Q: What does PBEsol give for the band of the Si-N stretch of N bonded to two C, Hf and Si (one mode per cell) at the reacting site after the step HfCp(NMe2)3 → Hf(C5H5)(NMe2)2* + NMe2* on clean p(2×2)-reconstructed Si(100) surface with asymmetric dimers (cell area 1.2 nm²) (remark: not checked against measurements; the product may have lower forms)?
A: The IR band intensity per simulation cell (electric field along the surface normal) is 2.8 km/mol.

Q: What does PBEsol give for the band of the symmetric Zr-O stretch of OH bonded to In and Zr (one mode per cell) at the reacting site after the step O-ZrCl3* + H2O → O-ZrCl2(OH)* + HCl (earlier: ZrCl4 binds at O-H and loses Cl as HCl) on a-InGaZnO4 (6.9 OH/nm²) (cell area 1.2 nm²) (remark: not checked against measurements; one small patch, and a learned potential made the glass; other bonds also changed, which the equation doesn't show; the product may have lower forms; less sure, as it couples to atoms that were held)?
A: The IR band intensity per simulation cell (electric field along the surface normal) is 2.1 km/mol.

Task: estimate the PBEsol result for the band of the O-H stretch of OH bonded to Si (one mode per cell) at the reacting site before the step Ta-O-H* + HfCl4 → Ta-O-HfCl3* + HCl (earlier: TaCl5 binds at O-H and loses Cl as HCl, then H2O replaces the grafted group's Cl with OH, releasing HCl (four times)) on hydroxylated (101) face of α-cristobalite SiO2 with 4.9 OH nm⁻² present as single silanols (cell area 1.6 nm²) (remark: not checked against measurements; rough, from few k-points).
Answer: IR intensity per cell summed over both in-plane directions 360 km/mol

Q: What does r²SCAN+rVV10 give for the band of the C-C stretch of CH bonded to two C and Ir (mixed with the bend of CH bonded to two C and Ir; the highest in wavenumber of 3 such; one mode per cell) at the reacting site after the step RuCp2 → Ru(C5H5)* + C5H5* on bare iridium (111) substrate (cell area 1.0 nm²) (remark: not checked against measurements; the product may have lower forms)?
A: The IR band intensity per simulation cell (electric field along the surface normal) is 0.4 km/mol.

Task: estimate the PBEsol result for the band of the antisymmetric C-H stretch of CH3 bonded to C (12 modes per cell) at the reacting site after the step N-H* + Mo(NtBu)2(NMe2)2 → N-Mo(NtBu)2(NMe2)* + HNMe2 on β-Si3N4(0001) with NH2 and NH coverages of 6.0 and 6.0 nm⁻² (cell area 1.5 nm²) (remark: not checked against measurements; the product may have lower forms; rough, from few k-points).
Answer: IR intensity per cell summed over both in-plane directions 180 km/mol

Task: estimate the r²SCAN+rVV10 result for the band of the S-H stretch of SH bonded to Zn (mixed with the free S-H stretch of hydrogen-bonded SH2 bonded to Zn; one mode per cell) on (110) face of zinc-blende ZnS covered with one H2S per outermost zinc atom, with one in three molecules dissociated into SH and H (cell area 1.2 nm²) (remark: not checked against measurements).
Answer: IR band intensity per simulation cell (electric field along the surface normal) 0.1 km/mol

Q: What does PBEsol give for the band of the bend of CH bonded to two C and Ru (mixed with the C-C stretch of CH bonded to two C and Ru; the 2nd highest in wavenumber of 5 such; 2 modes per cell) at the reacting site after the step O-H* + Ru(EtCp)2 → O-Ru(EtCp)* + EtCpH on hydroxylated α-Al2O3(0001), with 15.3 bridging OH per nm² (1.4 nm² cell) (remark: not checked against measurements; the product may have lower forms)?
A: The IR band intensity per simulation cell (electric field along the surface normal) is 1.9 km/mol.

Q: What does rev-vdW-DF2 give for the band of the antisymmetric C-H stretch of CH3 bonded to Si (2 modes per cell) at the reacting site before the step Cl* + SiMe3* → SiMe3Cl (earlier: SiMe3Cl dissociates at its bond to Cl) on bare molybdenum (110) substrate (cell area 1.1 nm²) (remark: not checked against measurements)?
A: The IR band intensity per simulation cell (electric field along the surface normal) is 3.3 km/mol.